Computed values

hexagonal calcium copper phosphide (CaCuP) [P63/mmc] by r2SCAN -> compression modulus 81 GPa
orthorhombic GaAsSe [Pnma] by r2SCAN+rVV10 -> compression modulus 24 GPa
MoBrCl3 [C2/m] by r2SCAN+D4 -> compression modulus 19 GPa
triclinic KZn2(HPO4)(PO4) [P-1] by r2SCAN -> compression modulus 45 GPa
In2BiP [I-42d] by r2SCAN+rVV10 -> compression modulus 51 GPa
Ca5Al6O14 [Cmc21] by r2SCAN -> compression modulus 112 GPa
K2NiF4-type SrLaCoO4 [I4mm] by r2SCAN+U -> compression modulus 162 GPa
tetragonal lanthanum thorium hydride (LaThH4) [P4/mmm] by r2SCAN -> compression modulus 80 GPa
hexagonal yttrium scandium antimonide (Y3Sc2Sb3) [P63/mcm] by r2SCAN -> compression modulus 72 GPa
TmPdSn [P-62m] by r2SCAN -> compression modulus 108 GPa
rhombohedral Ag2Zn(CO3)2 [R-3] by r2SCAN+rVV10 -> compression modulus 107 GPa
orthorhombic iron cobalt germanide (FeCo3Ge) [Cmcm] by r2SCAN -> compression modulus 189 GPa
La3Ga3Al2SnO14 [P321] by r2SCAN -> compression modulus 139 GPa
triclinic Ca2P2O7·2H2O [P-1] by r2SCAN+rVV10 -> compression modulus 54 GPa
hexagonal zirconium cobalt germanide (ZrCo6Ge6) [P6/mmm] by r2SCAN -> compression modulus 189 GPa
cubic cobalt nitride (Co8N) [Fm-3m] by r2SCAN -> compression modulus 221 GPa